Crystal  Symmetry  System  Functional  Remark  Result
rhombohedral AlF3  -  Mn(i) defect  DD-RSH-CAM  a lower state may be missing; this method missed its lab check on levels  zero-phonon line energy E_ZPL for capture of a hole by the defect with charge +1 11.79 eV; reorganisation energy λ for hole capture by a centre of charge +1 2.06 eV; mean energy of the phonons coupled to hole capture by a centre of charge +1 59 meV; lower bound to the Huang-Rhys S factor for hole capture at a centre in charge state +1 34.6; classical barrier ΔEb for non-radiative hole capture in the +1 charge state 11.51 eV; emission peak energy for radiative hole capture in charge state +1 9.73 eV
C-type Sc2O3  -  Si(i) defect  r2SCAN with HSE06 band edges  a lower state may be missing; a charge may not be stable  zero-phonon line energy E_ZPL for capture of a hole by the defect with charge +1 4.41 eV; reorganisation energy λ for hole capture by a centre of charge +1 0.95 eV; mean energy of the phonons coupled to hole capture by a centre of charge +1 67 meV; lower bound to the Huang-Rhys S factor for hole capture at a centre in charge state +1 14.2; classical barrier ΔEb for non-radiative hole capture in the +1 charge state 3.18 eV; emission FWHM at 300 K for hole capture in charge state +1 0.64 eV
ordered Ga0.875Al0.125As  F-43m  Sb(Ga) defect, an ordered alloy, on the 4a site with 4 As neighbours at a mean 2.46 Å  DD-RSH-CAM  -  zero-phonon line energy E_ZPL for capture of a hole by the defect with charge +1 0.89 eV; reorganisation energy λ for hole capture by a centre of charge +1 0.22 eV; mean energy of the phonons coupled to hole capture by a centre of charge +1 22 meV; lower bound to the Huang-Rhys S factor for hole capture at a centre in charge state +1 10.0; classical barrier ΔEb for non-radiative hole capture in the +1 charge state 0.49 eV; emission peak energy for radiative hole capture in charge state +1 0.67 eV
rutile GeO2  -  Co(i) defect  DD-RSH-CAM  a lower state may be missing; this method missed its lab check on levels  zero-phonon line energy E_ZPL for capture of a hole by the defect with charge +1 4.66 eV; reorganisation energy λ for hole capture by a centre of charge +1 2.16 eV; mean energy of the phonons coupled to hole capture by a centre of charge +1 52 meV; lower bound to the Huang-Rhys S factor for hole capture at a centre in charge state +1 41.2; classical barrier ΔEb for non-radiative hole capture in the +1 charge state 0.72 eV; emission peak energy for radiative hole capture in charge state +1 2.50 eV